Simulation summary

With rVV10, we obtain for V2Pt3Se5Te5 in Cm a density of states within about 0.4 eV of the Fermi energy of 0.510 states/eV per atom, a spin polarization P close to the Fermi level of 37.78 % and a largest on-site spin moment of 1.158 μB.

Calculations on a substitutional K impurity at the Ba site (next to 3 Ba, 12 Mg and 1 Sr) in ordered Ba0.75Sr0.25Mg2 in P3m1, trigonal (1 out of 9) with HSEsol yield a density of states within about 0.4 eV of the Fermi energy of 0.659 states/eV per atom.

With DFT-r2SCAN, we obtain for Pt3Ag5 in R-3m a density of states within about 0.4 eV of the Fermi energy of 0.379 states/eV per atom.

With DFT-PBEsol, we obtain for GaCu2Ti in Fm-3m, cubic a density of states within about 0.4 eV of the Fermi energy of 0.435 states/eV per atom.

With WC, we obtain for a neutral S antisite on the Ni site (site 1 of 2) in GaNi2S3 in Cc, monoclinic (supercell size: 36 atoms) a density of states within about 0.4 eV of the Fermi energy of 0.698 states/eV per atom.

Calculations on VAg2BaS4 in I222, orthorhombic with AM05 yield a density of states within about 0.4 eV of the Fermi energy of 0.333 states/eV per atom, a spin polarization P close to the Fermi level of 87.66 % and a largest on-site spin moment of 0.976 μB.

Calculations on a substitutional O impurity at the N site (site 3 of 3) in CrTi4N5 in R-3m, rhombohedral (O doping level: 20%) with DFT-PBEsol yield a density of states within about 0.4 eV of the Fermi energy of 0.482 states/eV per atom, a spin polarization P close to the Fermi level of 9.66 %, a M_tot per cell of 2.539 μB and a largest on-site spin moment of 2.133 μB.

Calculations on a neutral S vacancy (site 2 of 3) in Ta2FeS6 in C2/m, monoclinic (supercell size: 27 atoms) with DFT-HSE06 yield a density of states within about 0.4 eV of the Fermi energy of 0.126 states/eV per atom, a spin polarization P close to the Fermi level of 43.63 %, a M_tot per cell of 8 μB and a largest on-site spin moment of 3.235 μB.

Calculations on Sr4Sb3 in I-43d, cubic with DFT-r2SCAN yield a density of states within about 0.4 eV of the Fermi energy of 0.752 states/eV per atom.

Calculations on Sn substituting for In in Cu2InBi2Se2O4 in I4/mmm (1 in 4) with HSEsol yield a density of states within about 0.4 eV of the Fermi energy of 0.174 states/eV per atom.

Calculations on a substitutional Se impurity at the Te site (site 1 of 2) in PtY6Te3S2 in C2/m, monoclinic (1 out of 12) with DFT-r2SCAN yield a density of states within about 0.4 eV of the Fermi energy of 0.421 states/eV per atom.

Calculations on a substitutional Ag impurity at the Pt site (next to 12 Pt) in Pt4Mo in I4/mmm, tetragonal (Ag doping level: 2.78%) with DFT-PBEsol yield a density of states within about 0.4 eV of the Fermi energy of 0.967 states/eV per atom.

Calculations on Ni2ZrSi2 in I4/mmm, tetragonal with r²SCAN+rVV10+SOC yield a density of states within about 0.4 eV of the Fermi energy of 0.581 states/eV per atom.

Calculations on Pd substituting for Rh (site 1 of 2) in RhAl2 in P-62m (11.1% Pd) with DFT-r2SCAN yield a density of states within about 0.4 eV of the Fermi energy of 0.268 states/eV per atom.

With DFT-r2SCAN, we obtain for Y6Rh5Pd in Cmmm a density of states within about 0.4 eV of the Fermi energy of 0.475 states/eV per atom.

Calculations on NiCoHf2Si2 in R3m, rhombohedral with HISS yield a density of states within about 0.4 eV of the Fermi energy of 0.205 states/eV per atom, a spin polarization P close to the Fermi level of -92.14 % and a largest on-site spin moment of 1.493 μB.